Q: What does ωB97X-D3(BJ) give for the bimolecular gas-phase abstraction step Br + Al(C₂H₅)₃ → Al(CH₃CH)(C₂H₅)₂ + HBr?
A: The Hirshfeld charge on the Al in the first product is 0.53 e, the Br-H distance (new bond in the second product) is 1.42 Å, the Br-H Mayer bond order (new bond in the second product) is 0.99 and the Hirshfeld charge on the Br in the second product is -0.10 e.